Computed values

Formula; Symmetry; Case; Method; Remark; E_form [eV]
Cu9ZnGa2; No. 123; neutral Zn-on-Cu antisite defect (Zn(Cu)) (site 1 of 4), 48-atom cell, μi = μi(pure element); r²SCAN; -; -0.01
CdSe; R3m; neutral Cd vacancy (site 3 of 3), 24-atom cell, Se-rich; r²SCAN; -; 2.34
sodium hexafluorostannate; No. 162; neutral Sn-on-Na antisite defect (Sn(Na)), 27-atom cell, μi = μi(pure element); BLYP; doubtful: it includes the strain energy of another functional's geometry; 4.41
Cs2SnHgBr6; No. 225; neutral Sn interstitial (Sn(i)), 40-atom cell, μi = μi(pure element); BLYP; doubtful: it includes the strain energy of another functional's geometry; 1.87
MgPt5Ag2; No. 12; neutral B interstitial (B(i)), 32-atom cell, μi = μi(pure element); r²SCAN; -; -0.72
Pd2AuSn; No. 123; neutral Au vacancy (V(Au)), 32-atom cell, μi = μi(pure element); r²SCAN; -; 0.50
CaYPt2; P4/mmm; neutral Pt-on-Y antisite, 32-atom cell, from the pure elements; BEEF-vdW; doubtful: it includes the strain energy of another functional's geometry; 2.05
CrAl7; Fm-3m; neutral N interstitial, 32-atom cell, Al-rich; MS1; doubtful: it includes the strain energy of another functional's geometry; -0.48
ordered Sr0.5Ca0.5Ga2O4; No. 44; neutral Sr-on-Ga antisite defect (Sr(Ga)), 28-atom cell, μi = μi(pure element); r²SCAN; -; 1.84
MnBi2Te4; No. 2; neutral Mn vacancy (V(Mn)) (site 2 of 2), 28-atom cell, μi = μi(pure element); r²SCAN; not the ground state; 2.04
ordered Cd0.875Hg0.125S0.75Te0.25; No. 156; neutral Cd vacancy (V(Cd)) (site 4 of 7), 48-atom cell, μi = μi(pure element); GGA-PBEsol; -; 1.54
IrAl5; I4/mcm; neutral H interstitial, 24-atom cell, Ir-rich; r2SCAN+SOC; -; 0.12
LuScCu2O2Se2; No. 99; neutral Cu vacancy (V(Cu)), 32-atom cell, μi = μi(pure element); PET-OMAD-S (machine-learned potential); -; 0.09
TaNbC2; P31m; neutral Ta vacancy (3-fold site), 36-atom cell, from the pure elements; HSE; doubtful: it includes the strain energy of another functional's geometry; 2.77
MgZn6Te7; No. 160; neutral Zn vacancy (V(Zn)) (site 6 of 6), 42-atom cell, μi = μi(pure element); GGA-PBEsol; -; 2.27
LaCo2SiP; No. 107; neutral P vacancy (V(P)), 25-atom cell, μi = μi(pure element); HSE; doubtful: it includes the strain energy of another functional's geometry; 4.18
La2ScPt4Al3; No. 115; neutral Pt vacancy (V(Pt)) (site 3 of 3), 30-atom cell, μi = μi(pure element); rev-vdW-DF2; doubtful: it includes the strain energy of another functional's geometry; 3.31
potassium tetrafluorobromate; No. 140; neutral K vacancy (V(K)), 24-atom cell, μi = μi(pure element); SevenNet-0 (machine-learned potential); doubtful: it relaxed to a cell whose proportions differ from the given one's by over 8%; 5.17
RhPd3; Pm-3m; neutral C interstitial, 32-atom cell, Pd-rich; GGA-PBEsol; doubtful; 0.45
ordered PtS0.25Se1.5Te0.25; No. 8; neutral Se vacancy (V(Se)) (site 4 of 6), 24-atom cell, μi = μi(pure element); r2SCAN+rVV10; -; 1.88
Sc5PtPd2; No. 69; neutral Sc-on-Pt antisite defect (Sc(Pt)), 32-atom cell, μi = μi(pure element); SOGGA11; doubtful: it includes the strain energy of another functional's geometry; 4.18
lanthanum yttrium oxide; No. 187; neutral Y-on-La antisite defect (Y(La)), 45-atom cell, μi = μi(pure element); r²SCAN; -; -0.44
Mo6PtGa; No. 200; neutral Ga vacancy (V(Ga)), 32-atom cell, μi = μi(pure element); MS-PBEl; doubtful: it includes the strain energy of another functional's geometry; 3.91
Sc6In2N; Fm-3m; neutral In interstitial, 36-atom cell, from the pure elements; HSE; doubtful: it includes the strain energy of another functional's geometry; 2.81